Computed values

We ran constrained RPA (on r2SCAN's bands without spin) on Sr3Er2Ru12O36 (R-3m, No. 166) and found that its cRPA Hund's coupling J for the frontier d bands is 0.26 eV, its energy cost of moving an electron between two ions divided by the hopping broadening of its orbitals is 1.31, its correlation strength U/W of the frontier d bands from constrained RPA is 1.20 and its constrained-RPA on-site interaction U for the frontier d manifold is 2.9 eV.

We ran constrained RPA (on r2SCAN's bands without spin) on cubic perovskite SrCrO3 (Pm-3m) and found that its cRPA Hund's coupling J for the frontier d bands is 0.43 eV, its energy cost of moving an electron between two ions divided by the hopping broadening of its orbitals is 0.94, its correlation strength U/W of the frontier d bands from constrained RPA is 1.37 and its constrained-RPA on-site interaction U for the frontier d manifold is 3.2 eV.

We ran constrained RPA (on r2SCAN's bands without spin) on LiTiO2 (I41/amd, No. 141) and found that its cRPA Hund's coupling J for the frontier d bands is 0.45 eV, its energy cost of moving an electron between two ions divided by the hopping broadening of its orbitals is 1.01, its correlation strength U/W of the frontier d bands from constrained RPA is 1.48 and its constrained-RPA on-site interaction U for the frontier d manifold is 4.7 eV.

We ran constrained RPA (on r2SCAN's bands without spin) on cubic perovskite BaMoO3 (Pm-3m) and found that its cRPA Hund's coupling J for the frontier d bands is 0.31 eV, its energy cost of moving an electron between two ions divided by the hopping broadening of its orbitals is 0.68, its correlation strength U/W of the frontier d bands from constrained RPA is 0.88 and its constrained-RPA on-site interaction U for the frontier d manifold is 3.1 eV.